Computed values

We ran DFT-r2SCAN on ScCuSTe (space group Pmm2, no. 25) and found that its calculated gap between the highest occupied and lowest unoccupied levels is 0.000 eV.

We ran DFT (LDA) on a Zn_Ga center in GaAl3As3Bi (space group R3m, no. 160) (substitution level 1/4) and found that its calculated gap between the highest occupied and lowest unoccupied levels is 0.000 eV.

When a neutral Sn vacancy in SnMgO2 (space group P21/m) (32-atom cell) is calculated with PBE0, the calculated gap between the highest occupied and lowest unoccupied levels is 1.881 eV.

When a Bi_W center in WMoS3Se (space group P3m1, no. 156) (substitution level 1/4) is calculated with r²SCAN+rVV10, the calculated gap between the highest occupied and lowest unoccupied levels is 0.000 eV.

When a neutral Vac_Sb center (site 1 of 5) in In3Al3AsSb5 (space group Pmm2, no. 25) (24-site supercell) is calculated with DFT (LDA), the calculated gap between the highest occupied and lowest unoccupied levels is 0.000 eV.

We ran DFT-PBE on Sn2Pt2SbS7 (space group P3m1, no. 156) (well-separated dopants) and found that its calculated gap between the highest occupied and lowest unoccupied levels is 0.000 eV.

When a Ge_P center in In4SbP3 (space group P-43m, no. 215) (substitution level 1/12) is calculated with DFT-r2SCAN, the calculated gap between the highest occupied and lowest unoccupied levels is 0.000 eV.

When a Ru_Al center (site 4 of 4) in Al7InP6As2 (space group C2, no. 5) (substitution level 1/14) is calculated with DFT-PBE, the calculated gap between the highest occupied and lowest unoccupied levels is 0.000 eV.

When a Re_Mo center (site 1 of 3) in WMo3S4Te4 (space group P3m1, no. 156) (substitution level 1/9) is calculated with DFT-HSE06 (remark: doubtful: the step to a band edge, which was taken from another method's bands, may not hold here), the calculated gap between the highest occupied and lowest unoccupied levels is 0.000 eV.

When GeS (germanium(II) sulfide) (space group R3m, no. 160) is calculated with HSE06@PBE, the calculated gap between the highest occupied and lowest unoccupied levels is 0.022 eV.

When a neutral As vacancy in Li3As (space group P6/mmm) (32-atom cell) is calculated with PBE0, the calculated gap between the highest occupied and lowest unoccupied levels is 0.000 eV, the net spin magnetisation per cell is 1 Bohr magnetons and the largest on-site spin moment is 0.016 Bohr magnetons.

When In4PAs2Sb (space group R3m, no. 160) is calculated with DFT-PBE, the calculated gap between the highest occupied and lowest unoccupied levels is 0.000 eV.